{"formula": "2H-YCuO₂", "case": "-4.5% equibiaxial strain in (0001), other strain components zero", "xc": "mBJ", "remark": "doubtful", "hole conductivity effective mass (directional harmonic mean) [m_0]": 2.901}
{"formula": "BiSb₃SeTe₅", "case": "nanosheet", "xc": "rSCAN", "remark": "doubtful", "ionization potential (IP) [eV]": 5.25}
{"formula": "V₁₀NbW", "sg": "P2/m", "xc": "HSEsol", "remark": "doubtful: it includes the strain energy of another functional's geometry", "energy relative to the C2/m ordering [meV per atom]": -3.261}
{"formula": "BiCrF₆", "sg": "R-3", "xc": "HSE", "magnetic moment per atom [μB/atom]": 0.38}
{"formula": "HfZr₃N₄", "sg": "C2/m", "case": "[100] axis strained by +1.5%, remaining dimensions unchanged", "xc": "r²SCAN", "average DOS within approximately ±0.2 eV of the Fermi level [states/eV per atom]": 0.311, "strain energy per atom [meV per atom]": 3.526, "tension-positive uniaxial stress [GPa]": 6.494}
{"formula": "MgZn₃SSe₃", "sg": "P3m1", "xc": "r²SCAN", "modulus of rigidity (Hill average) [GPa]": 25.84, "Hill-averaged Young's modulus [GPa]": 68.19, "elastic modulus C11 [GPa]": 99.80, "elastic modulus C12 [GPa]": 47.08, "elastic modulus C13 [GPa]": 37.71}
{"formula": "PdRuF6", "sg": "P312", "xc": "GGA-PBEsol", "volume [Å³ per atom]": 12.5}
{"formula": "MnFe₄Co₂Pt", "sg": "I4/mmm", "xc": "GGA-PBEsol", "K0 [GPa]": 212}
{"formula": "TiRuBi₂O₈", "sg": "Amm2", "xc": "r²SCAN", "volume [Å³ per atom]": 13.0}
{"formula": "BiAs₇Se₁₂", "sg": "Pm", "xc": "rVV10", "hole conductivity effective mass (directional harmonic mean) [m_0]": 0.395}
{"formula": "Hf5ZrZn2O2", "sg": "Amm2", "case": "at 4 GPa", "xc": "r²SCAN", "unit-cell edge length a [Å]": 8.696, "lattice constant b [Å]": 3.340, "unit-cell parameter c [Å]": 10.95, "crystallographic density Dx [g cm⁻³]": 11.97, "mean NN distance [Å]": 2.343, "minimum first-shell coordination distance d_min of Zr [Å]": 2.270}
{"formula": "MnCoNi₂", "sg": "C2/m", "xc": "r²SCAN", "average DOS within approximately ±0.2 eV of the Fermi level [states/eV per atom]": 0.861, "average Fermi velocity [10⁵ m/s]": 3.040, "spin polarization near EF [%]": -60.94, "largest on-site spin moment [Bohr magnetons]": 3.367}